Formula & Symmetry & System & Theory & Remark & Result \\
\hline
amorphous SiO2 with 4.1 OH per nm² & - & band of the antisymmetric deformation of CH3 bonded to O (4 modes per cell) at the reacting site after the step O-H* + SiPh(OMe)3 → O-SiPh(OMe)2* + MeOH, 1.5 nm² cell & DFT (PBEsol) & such values missed their lab check in r2SCAN+rVV10; one small patch, and a learned potential made the glass; the product may have lower forms & harmonic wavenumber (intensity-weighted mean) 1426 cm-1 \\
(001) face of silicon (2×1 structure, rest of the surface covered with H) & - & band of the Si-Cl stretch of Cl bonded to Si (one mode per cell) at the reacting site after the step SiH2Cl2(g) → SiH2Cl* + Cl* (at neighbouring atoms of two dimers in one row (bare Ge and bare Ge)), 2.4 nm² cell & r2SCAN+rVV10 & the product may have lower forms & harmonic wavenumber 550 cm-1; harmonic wavenumber with D in place of H 538 cm-1 \\
H/4H-SiC(0001) (1 ML, Si on-top sites) & - & band of the rock of CH3 bonded to Si (the highest in wavenumber of 3 such; 3 modes per cell) at the reacting site after the step Si-H* + SiMe3(NMe2) → Si-SiMe3* + HNMe2, 1.0 nm² cell & DFT (PBEsol) & the product may have lower forms & harmonic wavenumber (intensity-weighted mean) 820 cm-1 \\
β-Si3N4 & P63/m & C on Si's site next to C on Si's site, charge +1, Cs symmetry, local vibrational mode: the highest of 5, mainly a stretch of N-C & PBEsol at r2SCAN's lattice & - & harmonic wavenumber 1304 cm-1 \\
ordered Hf$_{0.5}$Zr$_{0.5}$O$_{2}$ & Pc & carbon–carbon complex ($\mathrm{C_{O}}$–$\mathrm{C_{O}}$), polar orthorhombic phase, Hf and Zr in alternate (001) planes, charge 0, at a 4-fold site of O, C1 symmetry, local vibrational mode: the only one, mainly a stretch of C-C & r2SCAN meta-GGA & its lab check passed, but had no case like this & harmonic wavenumber 1402 cm-1; harmonic wavenumber (¹³C in place of ¹²C at both of the defect's C) 1347 cm-1 \\
hydroxylated monoclinic HfO2(-111), with 2.3 terminal OH and 2.3 bridging OH per nm² & - & band of the antisymmetric Hf-O stretch of O bonded to two Hf (mixed with the skeletal bend at Hf bonded to seven O; one mode per cell) at the reacting site after the step O-H* + Hf(OMe)4 → O-Hf(OMe)3* + MeOH, 1.3 nm² cell & DFT (PBEsol) & such values missed their lab check in r2SCAN+rVV10; the product may have lower forms & harmonic wavenumber 690 cm-1 \\
(2×1)-reconstructed Si$_{0.5}$Ge$_{0.5}$(100) surface with each dimer atom capped by a single H & - & band of the bend of SiH bonded to Ge and two Si (mixed with the bend of SiH bonded to two Ge and Si; 2 modes per cell), 1.2 nm² cell & DFT (PBEsol) & one random arrangement of the alloy & harmonic wavenumber (intensity-weighted mean) 586 cm-1 \\
α-OSn & P4/nmm & hydrogen–yttrium complex ($\mathrm{H_{i}}$–$\mathrm{Y_{Sn}}$), charge 0, C4v symmetry, local vibrational mode: the 2nd highest of 2, a bend or wag of H across its bond to Y, 2-fold degenerate & HSE06 at r2SCAN's lattice & - & harmonic wavenumber 627 cm-1 \\
AlN(10$\bar{1}$0) surface with each top-layer Al capped by one NH$_{2}$ and each top-layer N by one H & - & band of the Mo-Cl stretch of Cl bonded to Mo (one mode per cell) at the reacting site after the step N-H* + MoO2Cl2 → N-MoO2Cl* + HCl, 0.9 nm² cell & r2SCAN+rVV10 & the product may have lower forms; less sure, as it couples to atoms that were held & harmonic wavenumber 313 cm-1; harmonic wavenumber with D in place of H 312 cm-1 \\
bixbyite In$_{2}$O$_{3}$ & Ia$\bar{3}$ & phosphorus replacing indium, charge +2, C2 symmetry, local vibrational mode: the 3rd highest of 4 & r2SCAN meta-GGA & its lab check passed, but had no case like this & harmonic wavenumber 874 cm-1 \\
wurtzite GaN & P63mc & P on Ga's site, charge +2, C3v symmetry, local vibrational mode: the 3rd highest of 5, mainly a stretch of N-P & r2SCAN meta-GGA & may lie within the host's longitudinal optical band & harmonic wavenumber 783 cm-1; harmonic wavenumber (¹⁵N in place of ¹⁴N at an N 1.70 Å from the defect's P) 769 cm-1 \\
gaseous AlH3 & - & name: aluminium trihydride & ωB97X-D3(BJ) & - & harmonic wavenumber (mode 1 of 6 in ascending order) 718 cm-1; harmonic wavenumber (mode 2 of 6 in ascending order) 805 cm-1; harmonic wavenumber (mode 3 of 6 in ascending order) 805 cm-1; harmonic wavenumber (mode 4 of 6 in ascending order) 1953 cm-1; harmonic wavenumber (mode 5 of 6 in ascending order) 1954 cm-1; harmonic wavenumber (mode 6 of 6 in ascending order) 1954 cm-1 \\
2×1-reconstructed (100) face of germanium with one hydrogen atom chemisorbed on every dimer atom & - & band of the Ge-H stretch of GeH bonded to three Ge (one mode per cell) at the reacting site before the step Ge-H* + HfCl4 → Ge-Cl* + HfHCl3, 1.3 nm² cell & rev-vdW-DF2 & - & harmonic wavenumber 1965 cm-1 \\
bare Ru(0001) & - & band of the rock of CH3 bonded to O (mixed with the up-and-down vibration of H bonded to three Ru; 2 modes per cell) at the reacting site before the step OMe* + H* → MeOH (earlier: MeOH dissociates at a bond to H), 1.0 nm² cell & DFT (PBEsol) & such values missed their lab check in r2SCAN+rVV10 & harmonic wavenumber (intensity-weighted mean) 1107 cm-1 \\
hydroxyl-terminated wurtzite-type ZnO(10$\bar{1}$0) with 3.0 terminal and 3.0 bridged OH per nm² plus 3.0 coadsorbed H$_{2}$O per nm² & - & band of the bend of OH bonded to three Zn (the higher in wavenumber of 2 such; 4 modes per cell), 1.3 nm² cell & r2SCAN+rVV10 & such values missed their lab check in r2SCAN+rVV10 & harmonic wavenumber (intensity-weighted mean) 1078 cm-1; harmonic wavenumber with D in place of H 776 cm-1 \\
gaseous NClBr⁺ & - & singlet, cation of: bromochloronitrogen & ωB97X-D3(BJ) & - & harmonic wavenumber (mode 1 of 3 in ascending order) 311 cm-1; harmonic wavenumber (mode 2 of 3 in ascending order) 729 cm-1; harmonic wavenumber (mode 3 of 3 in ascending order) 942 cm-1 \\
gaseous SbOCl⁻ & - & doublet, anion of: chlorooxoantimony & ωB97X-D3(BJ) & - & harmonic wavenumber (mode 1 of 3 in ascending order) 169 cm-1; harmonic wavenumber (mode 2 of 3 in ascending order) 271 cm-1; harmonic wavenumber (mode 3 of 3 in ascending order) 820 cm-1 \\
gaseous LuI3⁺ & - & doublet, cation of: lutetium triiodide & ωB97X-D3(BJ) & - & harmonic wavenumber (mode 1 of 6 in ascending order) 30 cm-1; harmonic wavenumber (mode 2 of 6 in ascending order) 32 cm-1; harmonic wavenumber (mode 3 of 6 in ascending order) 97 cm-1; harmonic wavenumber (mode 4 of 6 in ascending order) 162 cm-1; harmonic wavenumber (mode 5 of 6 in ascending order) 190 cm-1; harmonic wavenumber (mode 6 of 6 in ascending order) 240 cm-1 \\
beta-Ga$_{2}$O$_{3}$ & - & carbon–carbon complex ($\mathrm{C_{O}}$–$\mathrm{C_{O}}$), charge -2, at a 3-fold site of O, Ci but nearly C2h symmetry, local vibrational mode: the 2nd highest of 3, shared by the defect's C and C & RPBE at r2SCAN's lattice & its lab check passed, but had no case like this; may lie within the host's longitudinal optical band & harmonic wavenumber 847 cm-1 \\
α-Al2O3 & R-3c & C on O's site next to Ca on Al's site, charge +1, C1 symmetry, local vibrational mode: the highest of 2 & r2SCAN meta-GGA & its lab check passed, but had no case like this & harmonic wavenumber 965 cm-1; harmonic wavenumber (80-site cell, one k-point) 974 cm-1; harmonic wavenumber (¹³C in place of ¹²C at the defect's C) 940 cm-1 \\
gaseous MgF(OH)⁺ & - & doublet, cation of: fluoro(hydroxo)magnesium & ωB97X-D3(BJ) & - & harmonic wavenumber (mode 1 of 6 in ascending order) 70 cm-1; harmonic wavenumber (mode 2 of 6 in ascending order) 75 cm-1; harmonic wavenumber (mode 3 of 6 in ascending order) 337 cm-1; harmonic wavenumber (mode 4 of 6 in ascending order) 396 cm-1; harmonic wavenumber (mode 5 of 6 in ascending order) 827 cm-1; harmonic wavenumber (mode 6 of 6 in ascending order) 3646 cm-1 \\